DFT results

r2SCAN with semicore states run on amorphous phase of InGaZnO4 (270 K/ps quench), O atom (bonded to 2 In, 1 Ga and 1 Zn at 1.93 to 2.22 Å), pristine, quenched model 4 (remark: such values missed their lab check; a learned potential made the glass) finished: ¹⁷O quadrupolar coupling constant C_Q = -2.56 MHz
a collision-limit estimate on ωB97M(2)//PBE0-D3(BJ) run on gas-phase reaction Bi(OtBu)3 → Bi(OtBu)2 + OtBu (remark: not checked against measurements) finished: log10 of an upper bound on the high-pressure rate constant in s⁻¹ at 200 °C = -10.8, log10 of an upper bound on the high-pressure rate constant in s⁻¹ at 300 °C = -5.3, log10 of an upper bound on the high-pressure rate constant in s⁻¹ at 400 °C = -1.5
scalar-relativistic LDA run on an isolated pair of neutral Al and K atoms, lowest electronic state found, relative to the separate atoms (remark: not checked against measurements) finished: interatomic potential at 0.4 Å = 1156.5 eV, interatomic potential at 0.45 Å = 837.9 eV, interatomic potential at 0.5 Å = 618.8 eV, interatomic potential at 0.6 Å = 361.9 eV, interatomic potential at 0.7 Å = 230.1 eV, interatomic potential at 0.8 Å = 156.6 eV
HISS + one-dimensional multiphonon theory with HSE06 coupling run on quartz (silicon dioxide) (P3221), (H_{i} + As_{Si}) complex, μ_tot(q = -1) = 1 μB, μ_tot(q = -2) = 0 μB, q = -1 in a metastable atomic configuration (remark: one charge is never the lowest (negative U); the pair isn't bound at some charges; one vibration describes it poorly; the repulsion is overstated; depends on where the coupling is taken; such values missed their lab check badly, and real capture can be far faster) finished: direct nonradiative multiphonon electron capture cross section at room temperature, initial charge state -1 = 6e-22 cm²
transition-state theory on r2SCAN+rVV10 run on clean molybdenum (110) surface, reaction MoO2Cl2 → MoO2Cl* + Cl* at a full inhibitor layer of ethanol (bound by EtOH → C2H5O* + ½ H2; 5.9 per nm²), less one molecule per cell,, 10 Pa gas pressure, 1.54 nm² cell (remark: not checked against measurements; an unconfirmed saddle; the reference layer relaxed to a lower form; with estimated vibrations) finished: Arrhenius activation energy referenced to the adsorbed state at 400 °C = 0.07 eV, log10 A (s⁻¹), reaction from the adsorbed state, 400 °C = 13.2, log10 of the rate constant from the adsorbed state in s⁻¹ at 400 °C = 12.7, log10 of the back-reaction rate constant in s⁻¹ at 400 °C = 12.1, log10 of the site-normalized forward reaction rate in s⁻¹ at 400 °C, treating the reaction as irreversible = 4.2
GGA-PBEsol run on metal–insulator–metal stack of a-Al2O3 between TiN(001) electrodes, with 5.2 more O atoms per nm², interface ID: 2 (remark: one small model of the interface; the same calculation in HSE06 failed its lab check) finished: electron barrier height ΦB,n at the electrode/oxide interface = 1.51 eV
RPBE//r2SCAN+rVV10 run on Si(111) terminated with one H per outermost Si atom, etch step (*Si)GeBr3 + Br(g) → *Si• + GeBr4(g) (Br• breaking the last Ge-Si back bond, from the Ge side), surface area of 1.15 nm² per cell (remark: not checked against measurements; without the halogen atom's spin-orbit coupling) finished: reactant adsorption energy before reaction (negative means binding) = -0.17 eV, net reaction energy including product desorption, relative to the separated reactants = -1.08 eV, E(adsorbed products) − E(separated reactants) = -0.82 eV
RPBE//rev-vdW-DF2 run on hfac adsorbed on Ru(0001), hfac: hexafluoroacetylacetonate (remark: the same calculation in rev-vdW-DF2 missed its lab check) finished: ΔEf [H2O(g)/CH4(g)/HF(g)/H2(g) reference] = 11.31 eV
r2SCAN-D4/SMD//B3LYP-D4 run on aqueous cleavage of the Si-O bond of Si(CH2SiH3)(OH)2-OSiH3 (a cluster model of a low-k film or a silane's monolayer) by F⁻, microsolvated by 3 extra waters, 1 mol/L etchant, associative route (remark: this method missed its lab check) finished: reactant-complex free energy at 25 °C, referenced to the free reactants = 9.7 kJ/mol, first transition-state free energy referenced to the reactants at infinite separation (silicon–fluorine bond formation, 25 °C) = 38.2 kJ/mol, free energy of the adduct intermediate relative to the isolated reactants at 25 °C = 34.7 kJ/mol, Gibbs free energy of TS2 (Si–O bond cleavage) relative to the separated reactants at 25 °C = 57.9 kJ/mol, free energy of the product complex with respect to the isolated reactants at 25 °C = 20.3 kJ/mol
ωB97M-V//ωB97X-D3(BJ) run on gas-phase dissociation MeCH=NH → CH3CNH + H, parent molecule: ethanimine (remark: not checked against measurements) finished: BDE(0 K) = 4.04 eV
r2SCAN+rVV10//rev-vdW-DF2 run on single H atom bound to the Si-terminated tetragonal MoSi2(112) slab already carrying 16.9 F adatoms per nm², in-plane cell area 1.24 nm² (remark: the same calculation in rev-vdW-DF2 missed its lab check on clean surfaces; the surface itself rearranges; may include a further rebuilding of the surface) finished: formation energy referenced to gas-phase H2 = -0.11 eV, change in adsorption energy relative to the clean surface (positive = weaker binding) = 0.51 eV
PBEsol on rescaled r2SCAN geometries run on TaN (tantalum mononitride) (P-6m2), suspended 0.73 nm diameter [10-10]-oriented nanowire, 20-atom Ta10N10 repeat unit, axial transport at 300 K (remark: not checked against measurements; gapped, so only thermal carriers conduct and the value is very unsure) finished: ballistic Landauer conductance = 0.446 G₀, ballistic conductance per unit area = 0.0824 ×10¹⁵ S/m², Sharvin conductance per unit area relative to the bulk value = 1.78, fraction of bulk conductivity at the same constant scattering time = 0.523, majority-spin fraction of the ballistic conductance = 52 %
r2SCAN+rVV10 run on Ge(100)-(2×1) with 0.5 ML OH and 0.5 ML H (one of each on every dimer, OH all on one side of the row), band of the Hf-N stretch of N bonded to two C and Hf (mixed with the rock of CH3 bonded to N; 2 modes per cell) at the reacting site after the step O-H* + Hf(NMe2)4 → O-Hf(NMe2)3* + HNMe2, in-plane cell area of 1.3 nm² (remark: the product may have lower forms) finished: intensity-weighted mean harmonic frequency = 514 cm^-1, harmonic wavenumber ν̃ of the deuterated analogue (D instead of H) = 454 cm^-1
r2SCAN ΔSCF on r2SCAN+rVV10 geometries run on TiN(111), with a full layer of O in the places of the next N, and H on one O in three, N atom (in C6H16N, which has no bond to the surface; bonded to H and 3 C; donating an H bond to O) of reacted NEt3 (turned into C6H16N (with H from the slab, with no bond to the surface)), coverage 1.08 per nm² (remark: not checked against measurements; an idealized termination; other products may be lower) finished: initial-state part of the N 1s shift (relative to N bonded to 3 C in gaseous NEt3, after adding the adsorbate-free surface's work function) = 3.50 eV
HSE06 (partly with r2SCAN force constants) + T-matrix and Boltzmann transport run on monoclinic HfO2 (P21/c), Na on Hf's site, charge -3, no free-carrier scattering, 1e20 defects/cm³ (remark: the same calculation in r2SCAN missed its lab check on dopants that give free carriers; the defect's scattering is probably a little low; the host's anharmonic force constants fit less well than usual) finished: average inverse phonon lifetime due to defects at 1.5 THz = 6.2 ns⁻¹, average inverse phonon lifetime due to defects at 2 THz = 19 ns⁻¹, average inverse phonon lifetime due to defects at 3 THz = 69 ns⁻¹, average inverse phonon lifetime due to defects at 4 THz = 88 ns⁻¹, average inverse phonon lifetime due to defects at 6 THz = 110 ns⁻¹, average inverse phonon lifetime due to defects at 8 THz = 130 ns⁻¹
r²SCAN run on indium zinc oxide (amorphous, 5 In per 1 Zn), In atom (neighbours O at 1.97, 2.00, 2.03 and 2.22 Å; nearest metal In at 3.00 Å; 2.42 Å from the defect) at an O vacancy (charge +2; the missing O was bonded to 1 In and 2 Zn; nearest metals In at 2.4 Å, Zn at 2.4 Å, Zn at 2.7 Å, In at 3.6 Å and In at 3.7 Å) (remark: not checked against measurements; a learned potential made the glass; without the cell's charged background, about 0.2 eV higher per unit of positive charge; with the core hole its sign may differ) finished: In 1s XPS binding energy shift (initial-state approximation) referenced to the mean of all In sites in the defect-free film = 0.57 eV, initial-state ΔBE(In 1s) vs. the same atom without the defect = 1.09 eV
r²SCAN run on polar orthorhombic (Pca21) ZrO2, (111) film at 0% biaxial strain, uniform polarization reversal with oxygen crossing the cation planes, through Pbcm (remark: the same calculation in r2SCAN+rVV10 missed its lab check; real films switch at far lower fields) finished: forward-switching intrinsic Ec, from the steepest gradient of the energy–polarization path = 14.7 MV/cm, Ec,int from the path's maximum slope, backward direction = 14.7 MV/cm
PBE0-D3(BJ) on r2SCAN+rVV10 geometries run on glassy Si4O5N2, one HCl molecule, most stable site in a single supercell, center 3.14 Å from the nearest unperturbed host atom, shortest guest–host distance d(H–O) = 1.89 Å (remark: not checked against measurements; a learned potential made the glass; for the intact gas, which may also react with the glass) finished: insertion energy (from the gas phase, negative when bound) = -0.46 eV
r2SCAN+rVV10 run on slab model of the orthorhombic Pca21 Hf0.5Zr0.5O2 (001) surface (free-standing, 6 cation layers), polar c axis, alternating Hf and Zr planes, 1 HF adsorbed on each surface per 26 Å² cell, surfaces labeled by the as-cut polarization (remark: not checked against measurements; the film left that phase as it relaxed, and what it became depends on the search) finished: interlayer separation Δz between cation planes 1 and 2 (plane 1 at the positive polar surface) = 2.310 Å, interlayer separation Δz between cation planes 2 and 3 (plane 1 at the positive polar surface) = 2.834 Å, interlayer separation Δz between cation planes 3 and 4 (plane 1 at the positive polar surface) = 2.304 Å, interlayer separation Δz between cation planes 4 and 5 (plane 1 at the positive polar surface) = 2.834 Å, interlayer separation Δz between cation planes 5 and 6 (plane 1 at the positive polar surface) = 2.310 Å
B2GP-PLYP-D3(BJ)//ωB97X-D3(BJ) run on gas-phase dissociative attachment (e + AsH(CF3) → CF3⁻ + AsH) (remark: not checked against measurements) finished: 0 K thermochemical limit for the reaction = 0.78 eV
r2SCAN+rVV10 run on clean anatase TiO2(101), surface O atom (bonded to 2 Ti, and to Mo of the adsorbate; 0.1 Å above the adsorbate-free surface's top heavy atom) beside the adsorbed product of the step MoO2Cl* → MoO2* + Cl* (earlier: MoO2Cl2 dissociates at its bond to Cl), 0.86 nm⁻² coverage (remark: the product may have lower forms) finished: shortest O–Ti bond length = 2.03 Å, longest O–Ti bond = 2.14 Å, O–Mo bond length to the adsorbate = 1.87 Å
CCSD(T)//ωB97X-D3(BJ) run on gas-phase ion-pair formation e⁻ + AlMe(NHtBu) → Al(NHtBu)⁺ + CH3⁻ + e⁻ (remark: not checked against measurements) finished: 0 K thermochemical limit for the reaction = 9.47 eV
rev-vdW-DF2//r2SCAN+rVV10 run on a-Si3N4 with 4.3 NH2/nm² and 4.3 NH/nm², bis(ethylcyclopentadienyl)ruthenium adsorbed on a full inhibitor layer of butylamine (bound by BuNH2 → C4H11N*; 1.7 per nm²), A = 1.16 nm² per cell (remark: not checked against measurements; one patch of a glass that a learned potential made; the reference layer relaxed to a lower form; the slab has a lower form) finished: ΔE_ads for the molecularly adsorbed state (negative = stable) = -0.96 eV
HSE run on Ca5Au3 (I4/mcm), r2SCAN structure finished: ballistic conductance per unit area across the (001) plane = 0.300 ×10¹⁵ S/m², ballistic conductance per unit area across the (100) plane = 0.320 ×10¹⁵ S/m², ballistic conductance per unit area across the (110) plane = 0.328 ×10¹⁵ S/m², ballistic conductance per unit area across the (101) plane = 0.323 ×10¹⁵ S/m², ballistic conductance per unit area across the (111) plane = 0.330 ×10¹⁵ S/m²